compound  symmetry  case  method  remark  result  measured
Li₃Ag₃Sn₂  Pmm2, orthorhombic  -1% equibiaxial strain in (001)  PBE  -  mean density of states in a window of roughly ±0.2 eV centred on EF 0.269 states/eV per atom; ΔE vs. the undeformed cell 1.012 meV/atom; direction-averaged in-plane stress σip (positive for tension) -0.862 GPa  -
Pb₅C₃Ge₂  R3m, rhombohedral  external pressure of 1 GPa  PBE  -  mean density of states in a window of roughly ±0.2 eV centred on EF 0.262 states/eV per atom  -
CdB₄Ge  Pmmm, orthorhombic  -  PBEsol  -  mean density of states in a window of roughly ±0.2 eV centred on EF 0.254 states/eV per atom  -
NiCuAl  P3m1, trigonal  -  r2SCAN  -  mean density of states in a window of roughly ±0.2 eV centred on EF 0.426 states/eV per atom  -
TaWSi₄  Cmmm, orthorhombic  uniaxial strain ∥ [001]: -2.25%, transverse dimensions constant  LDA  -  mean density of states in a window of roughly ±0.2 eV centred on EF 0.238 states/eV per atom  -
Hg3Sb  Pmmm  -  r2SCAN  -  mean density of states in a window of roughly ±0.2 eV centred on EF 0.406 states/eV per atom; mean Fermi velocity ⟨vF⟩ 8.924 10⁵ m/s  -
NaMoO3  R-3c  started as R-3c  PBEsol  -  mean density of states in a window of roughly ±0.2 eV centred on EF 0.215 states/eV per atom  -
Ta2NbC3  Immm  +1.8% shear strain between [100] and [010]  r2SCAN  -  mean density of states in a window of roughly ±0.2 eV centred on EF 0.304 states/eV per atom  -
MoReTe₄  P6̄m2, hexagonal  -  LDA  -  mean density of states in a window of roughly ±0.2 eV centred on EF 0.647 states/eV per atom; largest local magnetic moment (spin contribution) 0.000 μ_B  -
In₂STe₂  -  sheet  PBE+D3(BJ)  -  mean density of states in a window of roughly ±0.2 eV centred on EF 0.306 states/eV per atom  -
TaSe4  P4/mcc  -  TPSS  doubtful  mean density of states in a window of roughly ±0.2 eV centred on EF 0.278 states/eV per atom  -
MgTaInC  P6̄m2, hexagonal  -  rev-vdW-DF2  -  mean density of states in a window of roughly ±0.2 eV centred on EF 0.494 states/eV per atom  -
WGe  P-6m2  -  PBE  -  mean density of states in a window of roughly ±0.2 eV centred on EF 0.295 states/eV per atom; mean Fermi velocity ⟨vF⟩ 4.824 10⁵ m/s  -
IrRuNi₂Si₄  Pm, monoclinic  -  r2SCAN  -  mean density of states in a window of roughly ±0.2 eV centred on EF 0.329 states/eV per atom  -
VTi₃Si₂Ge₂  Pm, monoclinic  +1.2% equibiaxial strain in (010)  vdW-DF-cx  -  mean density of states in a window of roughly ±0.2 eV centred on EF 0.532 states/eV per atom; ΔE vs. the undeformed cell 3.171 meV/atom; direction-averaged in-plane stress σip (positive for tension) 2.717 GPa  -
Li₄NiHg₂Sn  R3m, rhombohedral  -  LDA  -  mean density of states in a window of roughly ±0.2 eV centred on EF 0.336 states/eV per atom  -
Bi₂RuAlO₆  P4/mmm, tetragonal  -  vdW-DF-cx  -  mean density of states in a window of roughly ±0.2 eV centred on EF 0.386 states/eV per atom  -
perovskite strontium cobaltite  -  +2% equibiaxial strain in (111), other strain components zero  PBEsol  -  mean density of states in a window of roughly ±0.2 eV centred on EF 0.685 states/eV per atom; spin polarization near the Fermi level -74.11 %; largest local magnetic moment (spin contribution) 1.837 μ_B; ΔE vs. the undeformed cell 10.26 meV/atom; direction-averaged in-plane stress σip (positive for tension) 7.602 GPa  unstrained SrCoO3 (cubic perovskite, Pm-3m): ordered moment 2.1 μB (polycrystal, for Co, electrochemical synthesis)
body-centered cubic sodium  -  -  PBEsol  -  mean density of states in a window of roughly ±0.2 eV centred on EF 0.434 states/eV per atom; mean Fermi velocity ⟨vF⟩ 11.18 10⁵ m/s  -
BaRh2B2  I4/mmm  -  PBE  -  mean density of states in a window of roughly ±0.2 eV centred on EF 0.250 states/eV per atom; free-carrier plasma energy averaged over all directions 2.930 eV; ab-plane unscreened plasma frequency 3.206 eV; Drude plasma energy ħω_p along the c axis 2.282 eV; ⟨ρλ⟩ (orientational average) 30.63 10⁻¹⁶ Ω m²; ρλ perpendicular to the c-axis 26.07 10⁻¹⁶ Ω m²  -
SnSbBr  P3m1, trigonal  -  LDA  -  mean density of states in a window of roughly ±0.2 eV centred on EF 0.357 states/eV per atom; mean Fermi velocity ⟨vF⟩ 3.092 10⁵ m/s  -
MgSiSb2  R3m  -  optB88-vdW  -  mean density of states in a window of roughly ±0.2 eV centred on EF 0.320 states/eV per atom; mean Fermi velocity ⟨vF⟩ 3.607 10⁵ m/s  -
PtAu  R3̄m, rhombohedral  -  LDA  -  mean density of states in a window of roughly ±0.2 eV centred on EF 0.579 states/eV per atom; mean Fermi velocity ⟨vF⟩ 6.445 10⁵ m/s; arithmetic mean of the Voigt and Reuss shear moduli 54.91 GPa; Young's modulus (Voigt–Reuss–Hill average) 153.4 GPa; elastic constant C11 363.0 GPa; elastic constant C12 201.3 GPa  -
InGaNSb  R3m, rhombohedral  uniaxial strain ε = -0.8% along [0001]  PBEsol  -  mean density of states in a window of roughly ±0.2 eV centred on EF 0.227 states/eV per atom; σ (uniaxial, tension positive) -0.825 GPa  -